First-principles data

According to HSE06, an O atom (bonded to 2 Si at 1.64 to 1.67 Å with an angle of 122°; 4.5 Å from the defect's centre; 0.9 Å into the amorphous SiO2 from the interface at the Si face (0001) of 4H-SiC) at an O vacancy (charge 0; 3.0 Å into the amorphous SiO2 from the interface at the Si face (0001) of 4H-SiC) in a stack of nitrided SiO2 film on the polar 4H-SiC surfaces (remark: one small model of the interface) has an IAO-derived net atomic charge q(O) in the ground state of -0.90 e. At the HSE06 level, an O atom (bonded to 2 Si at 1.61 Å with an angle of 142°; 2.5 Å into the amorphous SiO2 from the interface) in a stack of Si(001)–SiO2 interface model 4 (remark: one small model of the interface) shows an IAO-derived net atomic charge q(O) in the ground state of -0.93 e.